Computed values

r2SCAN+rVV10 predicts that the etch step (*NH)(*O)SiF2 + HF(g) + NH3(g) → (*NH)SiF3 + *OH + NH3(g) (HF breaking the Si-O back bond, with NH3 as the proton's relay; once the site has reacted with 1 HF) on amorphous Si2N2O with NH2, OH and NH surface densities of 1.7, 3.4 and 3.4 nm⁻², respectively (Si site (starting bonds F 1.58, F 1.60, O 1.62, N 1.68 Å) whose 1.62 Å bond is broken, cell area 1.18 nm²) (remark: not checked against measurements; its edge-sharing tetrahedra may be unusually reactive; one patch of a glass that a learned potential made; one site of one small amorphous model; the surface is metastable, as it has a lower form) has a reaction energy (from the separated reactants to the separated products) of -0.47 eV and a reaction energy (from the separated reactants to the adsorbed products, before desorption) of -0.77 eV.
r2SCAN+rVV10//rev-vdW-DF2 gives surface SiH3CH3 splitting into CH3 and SiH3, all adsorbed, on Ni/Si-terminated NiSi(111) precovered with 1.3 iPr-amd per nm² (1.54 nm² cell, iPr-amd: N,N'-diisopropylacetamidinate) (remark: not checked against measurements; an adsorbed state may be short-lived) a reaction energy (each species adsorbed separately) of -1.12 eV.
r2SCAN+rVV10 gives the reaction Si-O + H2 → Si-H + H-O of one molecule with one Si-O bond in Hf2Si2O5N2 in non-crystalline form (at one 1.63 Å bond picked for a low product, with the attacked Si bonded to 1 O and 3 N, and the leaving O to 1 Si and 2 Hf at angles of 123° and 126° to the bond) (remark: this method missed its lab check on reaction energies; a learned potential made the glass; other bonds change too; the search is unsure in glasses with a metal) a reaction energy (from the free gas and the empty glass, negative if favourable) of 0.04 eV.
HSE06-D3(BJ)//r2SCAN+rVV10 with a ωB97M-V cluster correction predicts that the etch step (*Ge)GeCl3 → *GeCl + GeCl2(g) (GeCl2 leaving; once the site has reacted with 2 HCl) on slab of Ge(111) whose top-layer atoms are each capped with one H (lateral cell size: 1.25 nm²) (remark: r2SCAN+rVV10 missed its lab check on desorption; may include the relief of strain in an etched pit) has a reaction energy (to the separated products) of 0.85 eV.
PBE0-D3(BJ) on r2SCAN+rVV10 geometries gives the reaction Ti-O + NH3 → Ti-NH2 + H-O of one molecule with one Ti-O bond in amorphous TiSi2O6 (at one 2.18 Å bond picked for a low product, with the attacked Ti bonded to 6 O, and the leaving O to 3 Ti at angles of 92° and 98° to the bond) (remark: the same calculation in r2SCAN+rVV10 missed its lab check on reaction energies; a learned potential made the glass; other bonds change too; the search is unsure in glasses with a metal) a reaction energy (from the free gas and the empty glass, negative if favourable) of -1.09 eV.
r2SCAN+rVV10//rev-vdW-DF2 gives dissociation of adsorbed N2H4 into 2 adsorbed NH2 on Ru(0001) at a F precoverage of 11.8 nm⁻² (periodic surface cell of 1.02 square nanometres) (remark: not checked against measurements) a reaction energy (each species adsorbed separately) of 0.03 eV.
RPBE//rev-vdW-DF2 predicts that the reaction Rh(acac)2* → Rh(CH3C(O)CHC(CH2)O)(acac)* + H* on Rh(100) (acac: acetylacetonate) (remark: this method puts whole depositions too far uphill) has a reaction energy (each species adsorbed separately) of -0.42 eV.
r2SCAN+rVV10 gives the etch step (*N)2Si(OH)2 + H2O(g) + H2O(g) → (*N)Si(OH)3 + *NH + H2O(g) (H2O breaking the Si-N back bond, with a second H2O as the proton's relay; once the site has reacted with 1 H2O) on a-Si3N4 (NH2 areal density = 4.3 nm⁻², NH areal density = 4.3 nm⁻²) (reacting Si: initial d(Si-O) = 1.65, 1.66 Å, d(Si-N) = 1.74, 1.74 Å, 1.74 Å bond broken, 1.16 nm² supercell) (remark: not checked against measurements; its edge-sharing tetrahedra may be unusually reactive; one patch of a glass that a learned potential made; one site of one small amorphous model; the surface is metastable, as it has a lower form) a reaction energy (from the separated reactants to the separated products) of -0.36 eV and a reaction energy (from the separated reactants to the adsorbed products, before desorption) of -0.76 eV.
r2SCAN+rVV10 gives the etch step (*Si)2(*SiH)Si• + F2(g) → (*Si)2(*SiH)SiF + F(g) (the dangling bond taking F from F2) on (100) silicon with a 2×1 dimer reconstruction and every dimer atom singly H-terminated (lateral cell size: 1.18 nm²) (remark: not checked against measurements; other bonds change too) a reaction energy (from the separated reactants to the separated products) of -4.16 eV, a reaction energy (from the separated reactants to the adsorbed products, before desorption) of -8.20 eV and a desorption energy of the gaseous product of 4.03 eV.
r2SCAN+rVV10 gives the ligand transfer F* + HCOOH → HCOO* + HF, which hands HCOO to a top Al atom (originally bonded to 4 F and 2 O) on amorphous AlOF (1.39 nm² cell) (remark: not checked against measurements; one site of one small amorphous model; the starting site has a lower form) a reaction energy (from the separated reactants to the separated products, in the surface's lowest form found) of -0.55 eV.
r2SCAN+rVV10//rev-vdW-DF2 gives the reaction CH3CH(CH3)CH(CH3)CH3* → CH3CH(CH3)C(CH3)CH3* + H* on Al/Ru-terminated RuAl(110) (remark: not checked against measurements; the slab's lower magnetic state isn't used) a reaction energy (each species adsorbed separately) of 0.04 eV.
r2SCAN+rVV10//rev-vdW-DF2 predicts that the reaction Hf(HN(CH3)2)(N(CH3)2)2CpN* → Hf(N(CH3)2)2CpN* + HN(CH3)2* on Hf/N-terminated HfN(100) (remark: this method puts whole depositions too far uphill) has a reaction energy (each species adsorbed separately) of -0.40 eV.